We ran G0W0@r2SCAN + r2SCAN relaxation energies on a vanadium interstitial defect in c-Si (remark: a lower state may be missing; less sure for a partly filled d or f shell; a charge may not be stable; not converged with the cell's size; not checked against measurements) and found that its transition level above valence band (0/-1) is 1.22 eV.
We ran PBEsol on HSE06 geometries on the model's 58 Ge atoms bonded to three Ge and one Si in the Si0.25Ge0.75 in a stack of SiO2 on relaxed Si0.25Ge0.75(001) (remark: atoms' shifts narrowly missed their lab check; one small model of the interface; the alloy is an ordered stand-in) and found that its mean initial-state Ge 2p binding-energy shift (relative to the mean line inside the Si0.25Ge0.75) is 0.00 eV, its lowest initial-state Ge 2p binding-energy shift (relative to the mean line inside the Si0.25Ge0.75) is -0.17 eV and its highest initial-state Ge 2p binding-energy shift (relative to the mean line inside the Si0.25Ge0.75) is 0.12 eV.
We ran ωB97M-V/SMD//B3LYP-D4 on the second transition state (TS2) for breaking the Si-N bond of the Si3N4 model cluster Si(NHSiH3)2(OH)-NHSiH3 with H3PO4 in water (3 further explicit waters, etchant at 1 mol/L, associative path; at this point: H transfer) and found that its Si-N Wiberg bond order (bond to the leaving group) is 0.62, its intrinsic atomic orbital charge on the central Si is 1.75 e and its intrinsic atomic orbital charge on the leaving N is -1.07 e.
When the band of the antisymmetric C-H stretch of CH3 bonded to Si (4 modes per cell) at the reacting site after the step N-H* + SiMe3(NMe2) → N-SiMe2(NMe2)* + CH4 on β-Si3N4(0001) surface terminated with 6.0 NH2 and 6.0 NH per nm² (1.5 nm² per periodic cell) is calculated with DFT (PBEsol) (remark: not checked against measurements; the product may have lower forms; rough, from few k-points), the infrared intensity (per cell, summed over both in-plane directions) is 19 km/mol.
When Cu substituting for Ru at the unstable stacking fault for 1/3[-12-10] slip on (10-10) in hexagonal Ru in P63/mmc is calculated with r2SCAN meta-GGA (remark: not checked against measurements; the reference site may not be converged), the segregation energy (on the site nearest the fault plane, negative if bound) is -0.267 eV and the segregation energy (on the lowest site near the fault, negative if bound) is -0.377 eV.
When bis(tert-butylimido)bis(dimethylamido)molybdenum adsorbed on a full inhibitor layer of butanethiol (bound by BuSH → C4H9S* + ½ H2; 5.6 per nm²) on bare TiN(100) (1.78 nm² cell) is calculated with optB88-vdW//r2SCAN+rVV10 (remark: not checked against measurements; the reference layer relaxed to a lower form), the molecular adsorption energy (negative if bound) is -0.82 eV.
We ran HSE06 ΔSCF on r2SCAN+rVV10 geometries on an N atom (in C6H18HfN3; bonded to 2 C and Hf, and to Zr of the surface; one of 2 alike) of the adsorbed product of the step Hf(NMe2)4 → Hf(NMe2)3* + NMe2* on bare monoclinic ZrO2(-111) (coverage 0.75 per nm²) (remark: not checked against measurements; the product may have lower forms) and found that its core-level N 1s binding-energy shift (relative to N bonded to 2 C and Hf in gaseous Hf(NMe2)4) is 0.10 eV.
When Ti in place of one Si atom 1.5 Å below the Si-terminated CoSi2(111) surface is calculated with rev-vdW-DF2, the height of Ti above the clean surface's top atoms is -1.29 Å, the displacement of Ti from the lattice site is 0.17 Å, the distance from Ti to the nearest Co is 2.33 Å, the distance from Ti to the nearest Si is 2.61 Å, the Bader charge of Ti is 1.22 e and the largest displacement of a host atom is 0.11 Å.
When an O atom (bonded to 1 Ga and 3 Zn; to 3 Zn without the defect; 2.78 Å from the defect) at interstitial H (charge -1; as H on metal; nearest metals Zn at 1.7 Å, In at 2.0 Å, In at 2.6 Å, Zn at 3.0 Å and Ga at 3.1 Å) in a-In–Ga–Zn–O with cation ratio In:Ga:Zn = 5:1:6 is calculated with r2SCAN meta-GGA (remark: such values missed their lab check; a learned potential made the glass; usually not the lowest form at this charge), the quadrupole coupling C_Q of ¹⁷O is 1.63 MHz and the field-gradient asymmetry η is 0.77.
We ran PBEsol on r2SCAN+rVV10 geometries on a shorted capacitor of polar (Pca21) Hf0.5Zr0.5O2 (001) between Ti-ended TiN(111) electrodes (8 cation planes thick, ordered alloy, at -1% biaxial strain, rock-salt TiN strained to fit the film, abrupt single-domain model, polarization counted from cubic fluorite) (remark: not checked against measurements) and found that its out-of-plane electric field in the film (negative if it opposes the polarization) is -0.5 MV/cm.
We ran PBEsol ΔSCF on r2SCAN+rVV10 geometries on a surface O atom (bonded to H and Si, and to Hf of the adsorbate; level with the adsorbate-free surface's top heavy atom) beside the adsorbed product of the step Hf-O-H* + ZrCl4 → Hf-O-ZrCl3* + HCl (earlier: HfCl4 binds at O-H and loses Cl as HCl, then H2O replaces the grafted group's Cl with OH, releasing HCl (three times)) on (101)-oriented α-cristobalite SiO2 with a single-silanol surface concentration of 4.9 × 10¹⁴ cm⁻² (adsorbed at a surface density of 0.61 × 10¹⁴ per cm²) (remark: its lab check passed, but had no case like this; the product may have lower forms) and found that its core-level O 1s binding energy (from the vacuum level of the adsorbate-free surface, calibrated to one measured line) is 539.72 eV and its core-level O 1s binding-energy shift (relative to the substrate's own line) is 1.78 eV.
We ran r2SCAN meta-GGA on interstitial O near the SiO2/Si(110) interface (0.3 Å deep in the Si from interface 1, bonds to 3 Si at charge +2 vs. 2 Si at charge 0) (remark: one site in one model; shallow levels aren't counted) and found that its stable charge across the gap of Si is 0.00 e.
When an O atom (bonded to 1 In and 2 Ga; 3.56 Å from the defect) at an O vacancy holding one H (charge -1; as H on metal; the missing O was bonded to 2 Ga and 1 Zn; nearest metals Ga at 1.8 Å, Zn at 2.0 Å, Ga at 2.8 Å, Zn at 3.1 Å and Zn at 3.6 Å) in low-density amorphous InGaZnO4 (5.24 g/cm³) is calculated with r2SCAN meta-GGA (remark: such values missed their lab check; a learned potential made the glass; it may ionize in a larger cell; metals trap two of the electrons, and in HSE06 such forms are almost never as stable as charge +1), the quadrupole coupling C_Q of ¹⁷O is 5.72 MHz and the field-gradient asymmetry η is 0.46.
When Cu substituting Al at the metastable Σ5 (310)[001] symmetrical tilt grain boundary of θ-CuAl2 (energetically preferred site, antisite coverage of one per 0.91 nm²) is calculated with r2SCAN meta-GGA, the shortest Cu-Cu distance from the antisite atom is 2.40 Å, the shortest Cu-Al distance from the antisite atom is 2.60 Å, the Bader charge of the Cu antisite atom is -0.84 e and the Voronoi volume of the Cu antisite atom is 12.3 Å³.
We ran rev-vdW-DF2 on the decomposition of chemisorbed or physisorbed CH4 to surface-bound CH3 and H on Al/Sc-terminated Al3Sc(111) (remark: this method missed its lab check) and found that its activation barrier from the adsorbed reactant is 1.37 eV and its energy of the transition state relative to the gas-phase reactant is 1.18 eV.
When *N2H4 + *Cl → *NH2NH + *HCl on Rh(111) is calculated with RPBE//rev-vdW-DF2 (remark: not checked against measurements), the reaction energy (each species adsorbed separately) is 1.00 eV.